Formula & Space group & Theory & Volumetric mass density [g/cc] & Mean distance to the closest neighbouring atom [Å] & Lattice parameter along the a axis [Å] & Lattice constant b [Å] & Cell length c [Å] & Cell angle beta (conventional cell) [°] \\
\hline
Hg₆S₂Se₃Te & No. 6 & r2SCAN meta-GGA & 7.684 & 2.633 & 7.559 & 4.366 & 10.69 & 90.13 \\